First-principles data

r²SCAN+rVV10 run on single adsorbed nickel atom on (0001)-oriented ruthenium strained 1.5% in biaxial tension finished: nearest-neighbour distance to Ru at the preferred adsorption site = 2.36 angstrom, zad − z_top(clean) at the lowest-energy site = 1.66 angstrom, Bader charge in the ground-state adsorption site = 0.01 e, magnitude of the adatom's Hirshfeld magnetic moment (spin only) at the lowest-energy site = 0.57 μB, hcp-hollow energy minus fcc-hollow energy = -0.207 eV
r²SCAN+rVV10 run on W adatom on pseudomorphic 2 ML Ru/Ir(111) (remark: the program warned about an electronic state; the added element's arrangement is assumed) finished: shortest adatom–Ru bond length at the saddle point of the hop with the lowest activation energy = 2.26 angstrom, vertical distance above the clean surface's outermost atom at the saddle of the minimum-barrier hop = 1.65 angstrom, Bader charge at the transition state for the most favourable hop = 0.46 e, absolute Hirshfeld spin moment of the adatom at the saddle point of the easiest hop = 0.00 μB